First-principles data

formula  space group  system  measured  functional  remark  electron affinity [eV]
In2SeS  P3m1, No. 156  two-dimensional crystal, number of layers: 1  -  PBE+D3(BJ)  doubtful  4.36
wurtzite AlN (10-10)  P63mc, No. 186  13.5 Å thick  AlN (P63mc): electron affinity = 1.9 eV  PBE  -  2.78